Simulation summary

## a single W adatom at an A step (with a square microfacet) of Zn(0001)
transition-state theory on r2SCAN+rVV10 results
remark: this method missed its lab check on barriers; the adatom is metastable, as it's lower once it enters or rearranges the surface; the adatom is partly embedded, or the surface buckles under it; probably depends on the cell's size; the prefactor is assumed, and may be tenfold off
rate per path of hopping along the step's foot (25 °C): 1.3e-06 s⁻¹
rate per path of hopping along the step's foot (100 °C): 0.0093 s⁻¹
rate per path of hopping along the step's foot (250 °C): 250 s⁻¹
rate per path of hopping along the step's foot (400 °C): 75000 s⁻¹

## single Sb adatom at an A step (with a square microfacet) of Hf(0001)
transition-state theory on RPBE with PBEsol's prefactor results
remark: the same calculation in r2SCAN+rVV10 missed its lab check on barriers; the slab's magnetism may be an artefact
rate per path of hopping along the step's foot (25 °C): 1e+07 s⁻¹
rate per path of hopping along the step's foot (100 °C): 1.2e+08 s⁻¹
rate per path of hopping along the step's foot (250 °C): 1.8e+09 s⁻¹
rate per path of hopping along the step's foot (400 °C): 8.4e+09 s⁻¹

## single Co adatom at an A step (with a square microfacet) of Ag(111)
transition-state theory on RPBE with r2SCAN+rVV10's prefactor results
remark: the same calculation in r2SCAN+rVV10 missed its lab check on barriers
rate per path of hopping along the step's foot (25 °C): 4.9e+06 s⁻¹
rate per path of hopping along the step's foot (100 °C): 7.5e+07 s⁻¹
rate per path of hopping along the step's foot (250 °C): 1.7e+09 s⁻¹
rate per path of hopping along the step's foot (400 °C): 9.5e+09 s⁻¹

## lone Ru adatom on stepped Au(111) at the B step (triangular microfacet)
transition-state theory on r2SCAN+rVV10 results
remark: this method missed its lab check on barriers; the adatom is metastable, as it's lower once it enters or rearranges the surface
rate per path of hopping along the step's foot (25 °C): 420 s⁻¹
rate per path of hopping along the step's foot (100 °C): 39000 s⁻¹
rate per path of hopping along the step's foot (250 °C): 6.9e+06 s⁻¹
rate per path of hopping along the step's foot (400 °C): 1.2e+08 s⁻¹